Computed values

r2SCAN+D4 predicts that CdI2-type GeI2 [P-3m1] has a density of 4.99 g/cm³ and an energy above competing phases of -27 meV/atom. DFT-PBE predicts that tetragonal MnFe2B2 [P4/mbm] has a density of 7.08 g/cm³, an energy above competing phases of 101 meV/atom, a cohesive energy of 5.53 eV/atom and a states at Fermi level of 0.66 per eV per atom. r2SCAN+U gives monoclinic Ca4VO5 [C2/m] a density of 3.75 g/cm³ and an energy above competing phases of 26 meV/atom. DFT (r2SCAN) predicts that triclinic Ba2H4P2O6(HPO3) [P1] has a density of 3.20 g/cm³ and a cohesive energy of 4.77 eV/atom.